DFT results

We ran RPBE//r2SCAN+rVV10 on the removal of one surface atom as GeCl4(g) on H-terminated Ge(111) (one H per top Ge atom) with 4.8 HCl per nm² adsorbed (1.25 nm² surface cell) (remark: not checked against measurements; a rebuilt layer, which a real surface needn't reach; an upper bound) and found that its removal energy at the easiest site found, with any ligands taken from the surface is 2.07 eV.
We ran HSE06//r2SCAN+rVV10 on the removal of one surface atom as SrCl2(g) on tetragonal SrTiO3(001) in a reconstructed, hydroxylated SrO-terminated form with OH shared between two Sr and lattice OH, after adsorption of 3.3 HCl nm⁻² (1.21 nm² surface cell) (remark: not checked against measurements; a rebuilt layer, which a real surface needn't reach; an upper bound) and found that its removal energy at the easiest site found, with any ligands taken from the surface is 3.84 eV.
When the removal of one surface atom as NiO(g) on NiSi(010) (Pnma, b < a and b < c) with 3.5 O atoms per nm² adsorbed on the clean surface (1.13 nm² surface cell) is calculated with r2SCAN+rVV10 (remark: not checked against measurements; a rebuilt layer, which a real surface needn't reach; an upper bound; the starting surface has a lower form), the removal energy at the easiest site found, with any ligands taken from the surface is 8.41 eV.
When the removal of one surface atom as SiS(g) on 0.9 S atoms nm⁻² on initially bare CoSi2(111) ending in a Si-Co-Si trilayer (1.10 nm² surface cell) is calculated with RPBE//r2SCAN+rVV10 (remark: not checked against measurements; an upper bound), the removal energy at the easiest site found, with any ligands taken from the surface is 3.00 eV.
When the removal of one surface atom as SiCl3(g) on 11.2 HCl nm⁻² on initially bare 4H-SiC(11-20) (1.07 nm² surface cell) is calculated with RPBE//r2SCAN+rVV10 (remark: not checked against measurements; a rebuilt layer, which a real surface needn't reach; an upper bound), the removal energy at the easiest site found, with any ligands taken from the surface is 2.89 eV.
We ran RPBE//r2SCAN+rVV10 on the removal of one surface atom as YBr3(g) on initially bare bixbyite Y2O3(111), after replacing 4.6 O per nm² by 2 Br each (1.94 nm² cell) (remark: not checked against measurements; a rebuilt layer, which a real surface needn't reach; an upper bound) and found that its removal energy at the easiest site found, with any ligands taken from the surface is 0.70 eV.
When the removal of one surface atom as AuF(g) on F/Au(111) with 6.9 F atoms nm⁻² adsorbed on the originally clean surface (0.87 nm² surface cell) is calculated with RPBE//r2SCAN+rVV10 (remark: not checked against measurements; a rebuilt layer, which a real surface needn't reach; an upper bound), the removal energy at the easiest site found, with any ligands taken from the surface is 2.07 eV.
We ran rev-vdW-DF2//r2SCAN+rVV10 on the removal of one surface atom as SiCl4(g) on initially adsorbate-free Si(111)-(2×2) with adatoms and rest atoms, bearing 3.9 adsorbed HCl per nm² (1.53 nm² surface cell) (remark: not checked against measurements; a rebuilt layer, which a real surface needn't reach; an upper bound) and found that its removal energy at the easiest site found, with any ligands taken from the surface is 6.57 eV.
We ran RPBE//r2SCAN+rVV10 on the removal of one surface atom as C(g) on diamond(100)-(2×1), with one H on each dimer atom, after adsorbing 7.9 O per nm² (1.01 nm² surface cell) (remark: not checked against measurements; an upper bound) and found that its removal energy at the easiest site found, with any ligands taken from the surface is 9.10 eV.
When the removal of one surface atom as GaCl(g) on initially bare GaAs(110), after adsorbing 3.0 Cl per nm² (1.35 nm² cell) is calculated with RPBE//r2SCAN+rVV10 (remark: not checked against measurements; a rebuilt layer, which a real surface needn't reach; an upper bound), the removal energy at the easiest site found, with any ligands taken from the surface is 1.35 eV.
We ran r2SCAN+rVV10 on the removal of one surface atom as ZrBr4(g) on initially unmodified, bare monoclinic ZrO2(-111) in which 6.8 O per square nanometre have each given way to 2 Br (1.33 nm² surface cell) (remark: not checked against measurements; a rebuilt layer, which a real surface needn't reach; an upper bound) and found that its removal energy at the easiest site found, with any ligands taken from the surface is 0.72 eV.
When the removal of one surface atom as Rh(g) on H/Rh(100) with 13.9 H atoms nm⁻² adsorbed on the originally clean surface (1.15 nm² surface cell) is calculated with RPBE//r2SCAN+rVV10 (remark: not checked against measurements; an upper bound; r2SCAN+rVV10's magnetism here may be an artefact), the removal energy at the easiest site found, with any ligands taken from the surface is 6.16 eV.